Crystal, Symmetry, Method, Net magnetic moment [μB per atom]
tetragonal cesium uranium oxide Cs2UO4, I4/mmm, r2SCAN+rVV10, 0.0
tetragonal Zr-Cu-Au compound Zr6CuAu2, I4/mmm, r2SCAN, 0.0
rhombohedral KYMgCdSe2S2, R3m, r2SCAN, 0.0
rhombohedral lead magnesium fluoride PbMgF6, R-3, r2SCAN, 0.0
monoclinic ScGe3Nb10S20, C2/m, r2SCAN, 0.0
orthorhombic rhodium bismuth antimonide Rh2BiSb, Pmn21, r2SCAN+rVV10, 0.0
Tl4Sr8GaNb10ReO40, P4/m, r2SCAN, 0.0
Na2Zn11S12, P-4m2, r2SCAN, 0.0
fergusonite YNbO4, C2/c, r2SCAN, 0.0
orthorhombic BeAl2SiN4, C2221, r2SCAN, 0.0
rhombohedral TiSb(PO4)3, R-3, r2SCAN+U+rVV10, 0.0
cubic Mn-Fe-Co compound Mn3Fe4Co9, Pm-3m, r2SCAN, 2.4
monoclinic ordered In0.8Al0.2N, P21, r2SCAN, 0.0
trigonal beryllium molybdenum oxide BeMoO4, P3121, r2SCAN, 0.0
NaSr5Ni8Zn2Si2, P-3m1, r2SCAN+rVV10, 0.0
tetragonal Ti-Sn compound TiSn3, P42/mnm, PBEsol, 0.0